formula	space group	case	theory	result
LiBa4CuO10C2	I-42m	wavelength: 170, thickness: 2000, diameter: 50, bias: 3, gap: HSE06, bands: semilocal	HSE06, with r²SCAN's spin-orbit correction	calculated photodiode E_g 2.75 eV
AlInCdS4	I-4	-	r²SCAN+rVV10	mean atomic volume 24.2 Å^3/atom